Calculated properties

PBE0-D3(BJ) on r2SCAN+rVV10 geometries gives one Ar atom in low-density SiO2 glass (at one cell's lowest site, centred 3.45 Å from the nearest atom of the undisturbed glass, closest contact Ar to O 3.46 Å) (remark: not checked against measurements; the glass is a bond-switching model) an E_sol (vs. free gas, < 0 if bound) of -0.25 eV.
r²SCAN predicts that an In atom (bonded to 5 O; to 6 O without the defect; 3.53 Å from the defect) at interstitial H (charge -1; as H on metal; nearest metals In at 1.7 Å, Ga at 2.7 Å, Zn at 3.0 Å, Zn at 3.3 Å and Ga at 3.5 Å) in amorphous InGaZnO4 of low density (5.24 g/cm³) (remark: not checked against measurements; a learned potential made the glass; usually not the lowest form at this charge; without the cell's charged background, about 0.2 eV higher per unit of positive charge; with the core hole its sign may differ) has an initial-state ΔBE(In 1s) vs. the In mean in the defect-free film of 0.41 eV and a change in the atom's initial-state In 1s binding energy on introducing the defect of -0.10 eV.